YCCl (space group C2/m, no. 12) / rev-vdW-DF2 / density 3.83 g/cm³ / energy above competing phases 17 meV/atom / states at Fermi level 0.27 per eV per atom
Pt6Co2Fe (space group P-31m, no. 162) / DFT (r2SCAN) / density 17.38 g/cm³ / energy above competing phases 53 meV/atom / cohesive energy 5.53 eV/atom / states at Fermi level 0.79 per eV per atom
Cs2RbTh6Ga14 (space group P6/mmm) / r2SCAN+rVV10 / density 7.12 g/cm³ / energy above competing phases 31 meV/atom / cohesive energy 4.20 eV/atom / states at Fermi level 0.27 per eV per atom
KS9 (space group C2, no. 5) / r2SCAN+rVV10 / density 1.99 g/cm³ / energy above competing phases 35 meV/atom / cohesive energy 3.08 eV/atom